[r2SCAN+rVV10] SrHgGeSe4 in Ama2: electron density of states mass = 0.48 m_e, effective density of conduction states at 300 K = 8.3e+18 per cm³, distance to the next conduction band = 0.76 eV, hole mass = 0.64 m_e, hole density of states mass = 0.84 m_e, effective density of valence states at 300 K = 1.9e+19 per cm³
[r2SCAN+rVV10] Rb4Ce3ScS8 in R-3m: electron density of states mass = 0.80 m_e, effective density of conduction states at 300 K = 1.8e+19 per cm³, distance to the next conduction band of its spin = 0.10 eV, hole density of states mass = 24 m_e, effective density of valence states at 300 K = 2.9e+21 per cm³, distance to the next valence band of its spin = 0.02 eV
[DFT-HSE06] Cs2AuZnO in P2_1/m: theoretical band gap with spin-orbit coupling = 0.00 eV
[r2SCAN+rVV10] nickel phosphorus triselenide in R-3: nearest neighbours (P–P) = 2.19 Å, nearest neighbours (P–Se) = 2.20 Å, nearest neighbours (Ni–Se) = 2.55 Å